First-principles data

With PBEsol, we obtain for CaSn [Cmcm] (remark: doubtful) a mean carrier speed at the Fermi energy of 3.862 10⁵ m/s. With PBEsol, we obtain for cubic CoTi [Pm-3m] (at 4 GPa) a mean carrier speed at the Fermi energy of 3.324 10⁵ m/s. Calculations on hexagonal MgSi3 [P-6m2] with PBE (remark: doubtful) yield a mean carrier speed at the Fermi energy of 11.64 10⁵ m/s. With PBE, we obtain for orthorhombic TaVCSn [Pmm2] (remark: doubtful) a mean carrier speed at the Fermi energy of 2.935 10⁵ m/s. Calculations on tetragonal SnSb [P4/mmm] (+0.75% uniaxial strain along [110]) with PBEsol (remark: doubtful) yield a mean carrier speed at the Fermi energy of 11.41 10⁵ m/s. Calculations on hcp Mg [P63/mmc] (-3.6% biaxial strain in the (11-20) plane) with rVV10 (remark: doubtful) yield a mean carrier speed at the Fermi energy of 9.759 10⁵ m/s and an energy relative to the unstrained structure of 12.63 meV/atom. With PBEsol, we obtain for tetragonal NiS [P42/mmc] (on the lattice of PtS) a mean carrier speed at the Fermi energy of 1.607 10⁵ m/s, a Hill shear modulus of 30.86 GPa, a Young's modulus (Voigt–Reuss–Hill average) of 75.41 GPa, a C11 of 93.08 GPa, a C12 of 5.47 GPa and a C13 of 20.36 GPa. Calculations on BaHfC2 [R3m] with PBE yield a mean carrier speed at the Fermi energy of 1.919 10⁵ m/s. Calculations on tetragonal Ag3Ni [P4/mmm] (-0.5% uniaxial strain along [110]) with PBEsol yield a mean carrier speed at the Fermi energy of 5.405 10⁵ m/s, an energy relative to the unstrained structure of 0.083 meV/atom and a uniaxial stress σ (positive in tension) of -0.353 GPa. With LDA, we obtain for rhombohedral Al3Ni [R-3m] (+1.5% biaxial strain in the (0001) plane) (remark: doubtful) a mean carrier speed at the Fermi energy of 6.249 10⁵ m/s and an energy relative to the unstrained structure of 3.429 meV/atom. Calculations on CuAlO2 [P4/mmm] with vdW-DF-cx yield a mean carrier speed at the Fermi energy of 1.826 10⁵ m/s. Calculations on PtCoO2 [R-3m] (-1.5% biaxial strain in the (0001) plane) with PBE yield a mean carrier speed at the Fermi energy of 5.351 10⁵ m/s, an energy relative to the unstrained structure of 6.702 meV/atom and a half-trace of the in-plane stress tensor (compression negative) of -6.595 GPa. With r²SCAN, we obtain for cubic In2GdLu [Fm-3m] a mean carrier speed at the Fermi energy of 5.765 10⁵ m/s and a largest on-site spin moment of 7.227 μ_B. With revPBE, we obtain for trigonal HgSiBi2 [P3m1] (at 3 GPa) (remark: doubtful) a mean carrier speed at the Fermi energy of 4.767 10⁵ m/s. Calculations on orthorhombic ZnPb2Pd [Pmm2] with PBEsol (remark: doubtful) yield a mean carrier speed at the Fermi energy of 8.240 10⁵ m/s. With PBE+D3(BJ), we obtain for tetragonal CuNaF2 [P4/mmm] a mean carrier speed at the Fermi energy of 1.835 10⁵ m/s. With SCAN, we obtain for IrCu2 [P-3m1] (-4.5% biaxial strain in the (0001) plane) (remark: doubtful) a mean carrier speed at the Fermi energy of 5.524 10⁵ m/s. Calculations on rhombohedral TiNaNBr [R3m] with AM05 yield a mean carrier speed at the Fermi energy of 1.519 10⁵ m/s and a largest on-site spin moment of 0.834 μ_B. With PBE, we obtain for HfZrN2 [P-6m2] (remark: doubtful) a mean carrier speed at the Fermi energy of 4.610 10⁵ m/s. In experiments on Ag (Fm-3m), the shear modulus is 27 GPa (approximate), the Young's modulus is 83 GPa (polycrystal, annealed, commercial purity), the C11 is 124 GPa (A1, single crystal, 298 K, adiabatic), the C12 is 93 GPa (cubic, single crystal, 298 K, adiabatic) and the C44 is 46 GPa (cubic, single crystal, 298 K). Calculations on 3C-Ag with PBE yield a mean carrier speed at the Fermi energy of 13.90 10⁵ m/s, a Hill shear modulus of 27.87 GPa, a Young's modulus (Voigt–Reuss–Hill average) of 75.89 GPa, a C11 of 111.3 GPa, a C12 of 81.26 GPa and a C44 of 42.08 GPa. Calculations on tetragonal BiSe3 [P4/mmm] (on the lattice of AuSe3) with PBE+D4 (remark: doubtful) yield a mean carrier speed at the Fermi energy of 11.66 10⁵ m/s. Experimentally, unstrained MnTe (NiAs type, P63/mmc) has an ordered moment of 5 μB (for Mn). With LDA, we obtain for α-MnTe (-3% biaxial strain in the (0001) plane) a mean carrier speed at the Fermi energy of 3.523 10⁵ m/s, a largest on-site spin moment of 4.072 μ_B, an energy relative to the unstrained structure of 11.18 meV/atom and a half-trace of the in-plane stress tensor (compression negative) of -2.878 GPa. With RPBE, we obtain for bcc Au a mean carrier speed at the Fermi energy of 13.61 10⁵ m/s, a C11 of 111.3 GPa, a C12 of 120.3 GPa and a C44 of 47.52 GPa. Calculations on L12 FeNi3 [Pm-3m] (+3% biaxial strain in the (001) plane) with PBEsol (remark: doubtful) yield a mean carrier speed at the Fermi energy of 2.809 10⁵ m/s.